DFT results

Calculations on monoclinic Ge3 Ni4 Si1 (Pm, no. 6) (+2.4% shear strain between [001] and [010]) with r2SCAN yield a calculated energy band gap of 0.00 eV. With HSE06@PBE, we obtain for AlB5N6 (P3m1) (+1% uniaxial strain along [1-100]) a calculated energy band gap of 4.78 eV. Calculations on tetragonal Mo1 O6 W1 (P4mm, no. 99) (+2.4% biaxial strain in the (110) plane, other dimensions held) with HSE06@PBE (remark: doubtful: the cells may differ in a second way, such as a distortion that only some of them made, so their differences needn't come from the stated change) yield a calculated energy band gap of 1.36 eV. Calculations on rhombohedral O5 Sn3 Zn2 (R-3m, no. 166) with LDA yield a calculated energy band gap of 0.00 eV. Calculations on CdZnS2 (P-4m2) (at 3 GPa) with PBE+D3 yield a calculated energy band gap of 1.52 eV. Calculations on RbOH (P21/m) with r2SCAN yield a calculated energy band gap of 3.52 eV. With PBE0, we obtain for tetragonal Cd1 K1 Sb1 (P4/nmm, no. 129) (+3% biaxial strain in the (001) plane) a calculated energy band gap of 0.00 eV. Calculations on NiAs-type MnSb (P6_3/mmc, no. 194) (+2% biaxial strain in the (0001) plane) with PBE yield a calculated energy band gap of 0.00 eV. With WC, we obtain for orthorhombic Al1 As2 Ga1 (Pmn2_1, no. 31) a calculated energy band gap of 0.98 eV. Calculations on trigonal Cl1 Na2 O8 P1 (P3, no. 143) with RPBE (remark: doubtful: it relaxed to a cell whose proportions differ from the given one's by over 8%) yield a calculated energy band gap of 0.00 eV. With r2SCAN, we obtain for titanite-type MnSi2O5 (spins alternating (001) planes) a calculated energy band gap of 3.46 eV. Calculations on trigonal Be1 Se1 Te1 Zn1 (P3m1, no. 156) (+1.5% biaxial strain in the (0001) plane, other dimensions held) with PBE0@PBE yield a calculated energy band gap of 2.67 eV.